First-principles data

1. Mn2ZnAs2 (space group No. 164): r2SCAN0 theoretical direct band gap 2.25 eV
2. Sr2Bi2O5 (space group Pnma): rVV10 theoretical direct band gap 2.19 eV
3. BaGa4Se7 (space group No. 7), lattice parameters and atomic positions from r2SCAN+rVV10: PBE0 theoretical direct band gap 3.25 eV; vs measured: band gap = 2.64 eV
4. CsLu7S11 (space group Cmce): HSE06 theoretical direct band gap 2.98 eV
5. La2ZrS5 (space group No. 62), geometry optimized with r2SCAN: an optimally tuned hybrid with spin-orbit coupling theoretical direct band gap 2.02 eV
6. wulfenite (PbMoO4), geometry optimized with r2SCAN: HISS theoretical direct band gap 4.35 eV
7. body-centered cubic Ag3PO4, geometry optimized with r2SCAN: HSE06 theoretical direct band gap 1.91 eV
8. BiCuOSe (space group No. 129): HSE06, corrected for spin-orbit coupling theoretical direct band gap 0.77 eV